When Si(111) bearing one Cl per top Si atom, following adsorption of 5.2 Cl per nm² (simulation cell with a 1.15 nm² cross-section parallel to the surface) is calculated with r2SCAN+rVV10 (remark: a rebuilt layer, which a real surface needn't reach; from a provisional projection), the average Cl–Si ICOHP of added Cl bonded to 1 Si is -6.82 eV and the mean BO(Cl–Si) by ICOBI, added Cl bonded to 1 Si is 0.86.

We ran r2SCAN+rVV10 on the reaction Si-O + H2 → Si-H + H-O of one molecule with one Si-O bond in a-SiOC (9 at.% C, H-free, Si42C10O64 supercell) (attack on Si bonded to 4 O, cleaving one typical 1.61 Å bond to O that bridges 2 Si at 129°) (remark: the glass is a bond-switching model) and found that its ZPE correction to the energy of the unreacted molecule next to the bond (relative to the free gas and bare glass) is 0.15 eV.

We ran r2SCAN+rVV10 on a near-interface Si dangling bond with three C neighbours in SiO2 on the polar 4H-SiC surfaces (0.8 Å into the 4H-SiC from interface 1, the Si face, (0001), of 4H-SiC against SiO2, total charge 0, reaction: Si-H + NH3 → Si-NH2 + H2) (remark: one path at one site in one model; the bonds that change differ from those named; a higher saddle may be missing; not checked against measurements) and found that its energy of the activated complex (ref. charge-neutral passivated site alone and free NH3) is 1.80 eV.

We ran r2SCAN on Cu (fcc) sigma-3 (112)[1-10] symmetric tilt grain boundary containing Bi (0.63 nm² per solute atom) (remark: this method missed its lab check) and found that its E_seg at the most favorable segregation site, relative to a substitutional site in bulk Cu (negative if bound) is -0.67 eV.

When Si–I bond scission in SiI* to give Si* and I* on Ni/Si-terminated NiSi(111) is calculated with optB88-vdW//rev-vdW-DF2 (remark: the same calculation in rev-vdW-DF2 missed its lab check), the transition-state energy relative to the adsorbed reactant is 0.34 eV.

When a Mo atom (in ClMoO2; bonded to 2 O and Cl, and to 2 O of the surface) of the adsorbed product of the step O-H* + MoO2Cl2 → O-MoO2Cl* + HCl on amorphous InGaZnO4 surface with OH at an areal density of 6.9 nm⁻² (at a coverage of 0.86/nm²) is calculated with PBEsol ΔSCF on r2SCAN+rVV10 geometries (remark: its lab check passed, but had no case like this; one small patch, and a learned potential made the glass; the surface is metastable, as it has a lower form; its calibration, in a metal, may not carry over; the product may have lower forms; less sure, as electrons probably drifted into a level that the hole pulls down; functionals disagree widely; less sure for a transition metal in a compound), the Mo 3d5/2 BE (vs. E_vac of the adsorbate-free surface, one-point calibration to experiment) is 236.88 eV.

When a 4-atom Pt cluster on single-layer hexagonal BN (most stable structure that is 3D or stands on the surface) is calculated with r2SCAN+rVV10, the minimum intra-cluster Pt-Pt bond length is 2.50 Å, the shortest distance to a surface N atom is 2.22 Å, the cluster net charge from Bader analysis is -0.10 e, the Hirshfeld-partitioned net spin moment on the supported cluster is 2.0 Bohr magnetons and the cluster–substrate binding energy excluding the relaxation of the detached cluster (positive = bound) is 2.82 eV.

We ran RPBE//rev-vdW-DF2 on HF* + * → F* + H* on Al/Ir-terminated IrAl(110), with * a surface site (remark: not checked against measurements) and found that its reaction energy relative to isolated adsorbed species, without coadsorbate interactions is -0.94 eV.

When one tin atom on an unsupported hexagonal BN monolayer with a 21.8° tilt boundary of five- and seven-membered rings, with B-B bonds (adsorption from the upper side, 96 sheet atoms per supercell) is calculated with r2SCAN+rVV10 (remark: the cell has a second, opposite boundary), the ε_HOMO relative to E_vac on the atom's side is -3.90 eV and the LUMO energy relative to the vacuum level on the atom's side is -2.56 eV.

When Al(N(CH3)2)3 adsorbed on Al-terminated θ-CuAl2(001) is calculated with rev-vdW-DF2 (remark: this method missed its lab check), the adsorption energy E_ads (negative = bound) is -2.69 eV and the formation energy w.r.t. Al(s) + CH4(g) + NH3(g) + H2(g) is 2.29 eV.

We ran RPBE//rev-vdW-DF2 on the elementary step SiF4* → SiF3* + F* at the Co/Si-terminated (100) surface of CoSi (remark: not checked against measurements) and found that its reaction energy relative to isolated adsorbed species, without coadsorbate interactions is -0.45 eV.

When rhenium on a gold site at a coherent twin boundary (CTB) on (111) in cubic Au [Fm-3m] is calculated with r2SCAN (remark: this method missed its lab check), the change in fault energy per 1% of sites, estimated for a dilute random solid solution is 3.0 mJ/m².